First-principles data

Hf3Te4 (P63/m), (12-30) surface / r²SCAN+rVV10 (remark: perhaps lowered by a distortion) / E_surf: 0.85 J/m2
A15 SbV3(110) (Pm-3n, no. 223) / DFT-PBEsol / E_surf: 2.44 J/m2
wurtsalt ZnZrN2 (P3m1), (01-12) surface / DFT-r2SCAN / E_surf: 1.42 J/m2
Al2NiPt(111) (Fm-3m, no. 225), non-spin-polarized / r²SCAN+rVV10 / E_surf: 1.82 J/m2
Ba2YBiO6 (R-3), (01-15) surface / DFT-r2SCAN (remark: may be polar) / E_surf: 1.24 J/m2
MoSeTe(0001) (P-3m1, no. 164) / r²SCAN+D4 / E_surf: 0.16 J/m2
Al12Cd4Mg13(100) (I-43m, no. 217) / DFT-PBEsol / E_surf: 0.77 J/m2
CaTa2O4 (Pmm2), (010) surface / DFT-r2SCAN / E_surf: 1.28 J/m2
FO2V(10-10) (P3121, no. 152) / r²SCAN+U (remark: may be polar) / E_surf: 0.53 J/m2
Lu2Co3Ga (P63/mmc), (10-13) surface / DFT-r2SCAN / E_surf: 1.71 J/m2
AgI(118) (I4/mmm, no. 139) / r²SCAN+rVV10 (remark: perhaps lowered by a distortion) / E_surf: 0.23 J/m2
CdCuTe3Zn(20-1) (C2/m, no. 12) / r²SCAN+rVV10 / E_surf: 0.35 J/m2
BaMn2Sb2(105) (I4/mmm, no. 139) / r²SCAN+rVV10 / E_surf: 0.68 J/m2
Be15PtSe16(310) (C2/m, no. 12) / DFT-r2SCAN (remark: perhaps lowered by a distortion) / E_surf: 0.09 J/m2
BeMgO12P4(010) (C2221, no. 20) / DFT-r2SCAN / E_surf: 0.86 J/m2
O5SSn(011) (Pnna, no. 52) / DFT-r2SCAN (remark: may be polar) / E_surf: 0.84 J/m2
In16S16Se7Tl(201) (Pmm2, no. 25) / DFT-r2SCAN (remark: may be polar) / E_surf: 0.41 J/m2
S3SeSiTh(110) (C2, no. 5) / DFT-r2SCAN / E_surf: 0.40 J/m2
CsGa4Pt3(001) (P4/mmm, no. 123) / DFT-r2SCAN / E_surf: 0.29 J/m2
As2BeSn(110) (Pna21, no. 33) / DFT-r2SCAN / E_surf: 0.74 J/m2
Ge2IrNi(10-2) (P21/m, no. 11), non-spin-polarized / r²SCAN+rVV10 / E_surf: 1.92 J/m2
AuRhSn4(001) (P4/mmm, no. 123) / DFT-r2SCAN / E_surf: 0.57 J/m2
Be6BCl3F12 (R3m), (0001) surface / DFT-r2SCAN / E_surf: 0.48 J/m2
Be2GeTe4 (I-42m), (103) surface / r²SCAN+rVV10 / E_surf: 0.54 J/m2
La4NO4(10-14) (R-3m, no. 166) / r²SCAN+rVV10 / E_surf: 1.08 J/m2
Ga2MgN4Si(102) (I-42m, no. 121) / r²SCAN+rVV10 / E_surf: 2.40 J/m2
Cu3Mg(221) (Pm-3m, no. 221) / DFT-r2SCAN / E_surf: 1.34 J/m2
LuMgAlO4 (Pnma), (410) surface / DFT-r2SCAN / E_surf: 1.70 J/m2
HfPtSn (F-43m), (111) surface / r²SCAN+rVV10 / E_surf: 1.99 J/m2
STe(10-10) (P3221, no. 154) / r²SCAN+rVV10 / E_surf: 0.20 J/m2
CuTe(0001) (R-3m, no. 166) / r²SCAN+D4 (remark: perhaps lowered by a distortion) / E_surf: 0.20 J/m2
Ru2Si(20-21) (P-62m, no. 189) / DFT-r2SCAN / E_surf: 2.32 J/m2